When H2* → 2 H* over dmpd-covered Ru(10-15) at a dmpd density of 1.8 nm⁻² (1.69 nm² cell, dmpd: 2,4-dimethylpentadienyl) is calculated with harmonic transition-state theory on r2SCAN+rVV10//rev-vdW-DF2 (remark: the same calculation in rev-vdW-DF2 missed its lab check on clean surfaces' barriers; any barrier to entering the layer is left out), the log10 of the reaction probability per collision from the gas (300 °C, if the layer doesn't block it) is 0.0.

We ran harmonic transition-state theory on r2SCAN+rVV10//rev-vdW-DF2 on the reaction Rh(EtCp)(cod)* → Rh(cyclo[C(CHCH3)CHCHCHCH])(cod)* + H* on Rh(111) precovered with 5.7 CO per nm² (1.57 nm² cell, cod: 1,5-cyclooctadiene) (remark: the same calculation in rev-vdW-DF2 missed its lab check on clean surfaces' barriers; any barrier to entering the layer is left out; the slab's lower magnetic state isn't used; may be too fast, as any rise to the separated fragments isn't counted) and found that its log10 of the reaction probability per collision from the gas (300 °C, if the layer doesn't block it) is 0.0.

When the reaction Ir(C2H4)2(Cp)* → Ir(C2H4)2* + (Cp)* on Ir(111) precovered with 5.0 O per nm² (surface cell area 1.61 nm²) is calculated with harmonic transition-state theory on RPBE//rev-vdW-DF2 (remark: any barrier to entering the layer is left out; the saddle is mainly another motion than the bond's breaking; may be too fast, as any rise to the separated fragments isn't counted), the log10 of the reaction probability per collision from the gas (300 °C, if the layer doesn't block it) is -23.5.